r²SCAN + spin-orbit coupling run on Li4NiRuO6 (space group #5) finished: magnetic anisotropy constant = 0.42 MJ/m³, magnetic anisotropy energy = 0.14 meV per magnetic atom
r²SCAN+rVV10 run on C9H12LiNO3 (space group #2) finished: gap slope with pressure = -64.5 meV/GPa, computed gap slope with log volume = 0.73 eV, computed least direct gap slope with log volume = 0.81 eV, hydrostatic bulk modulus = 11.4 GPa
DFT (r2SCAN) run on Y9In3O2 (space group #164) finished: shear modulus = 42.2 GPa, Young's modulus = 106 GPa, Poisson ratio = 0.25, density = 5.81 g/cm³, hydrostatic bulk modulus = 71.5 GPa, universal anisotropy index = 0.21
r²SCAN+rVV10 run on C14H14Fe2O8Se (space group #2) finished: electrons per atom (filled shells, O 2p) = 4.4, band centre from the valence band top (filled shells, O 2p) = -5.89 eV, electrons per atom (filled shells, Se 4p) = 4.1, band centre from the valence band top (filled shells, Se 4p) = -2.33 eV
r²SCAN+rVV10 run on Eu2TeI2 (space group R-3m) finished: volume = 39.8 Å³ per atom
DFT (r2SCAN) run on ZnMo2O7 (space group P21) finished: gap slope with pressure = -123 meV/GPa, computed gap slope with log volume = 1.62 eV, computed least direct gap slope with log volume = 1.43 eV, hydrostatic bulk modulus = 13.1 GPa
hybrid DFT (HSE06) run on KTlMnBr4 (space group #11) finished: sizes of the largest moments within atomic spheres (Mn) = 4.40 μB
r²SCAN+rVV10 run on CsBiBeTe3 (space group #11) finished: energy above hull = 41 meV/atom, cohesive energy = 3.06 eV/atom, density = 5.50 g/cm³, formation energy with spin-orbit coupling = -0.562 eV/atom
GW (G0W0 from r²SCAN) run on MgGa2SnAs4 (space group #121) finished: computed least direct gap = 1.30 eV, quasiparticle weight at valence top = 0.76, quasiparticle weight at conduction bottom = 0.78, computed band gap with spin-orbit coupling = 1.20 eV, computed least direct gap with spin-orbit coupling = 1.20 eV
DFT (r2SCAN) run on SrAg2GaAl (space group #129) finished: permittivity at 633 nm (ε1) = -15, permittivity at 633 nm (ε2) = 11
r²SCAN+rVV10 run on Sc3SeI4Cl3 (space group #156) finished: mean Bader basin volume (Sc) = 10.7 Å³, mean Bader basin volume (Se) = 36.8 Å³, mean Bader basin volume (I) = 45.0 Å³, mean Bader basin volume (Cl) = 33.1 Å³
hybrid DFT (HSE06) run on Rb2Li2BaF7 (space group #139) finished: computed band gap = 0.00 eV